First-principles data

[r2SCAN+rVV10] Au2S2Sr [I41/amd]: elastic constant (C11) = 74.0 GPa, elastic constant (C12) = 14.3 GPa, elastic constant (C13) = 36.7 GPa, elastic constant (C33) = 121 GPa, elastic constant (C44) = 9.5 GPa, elastic constant (C66) = 8.3 GPa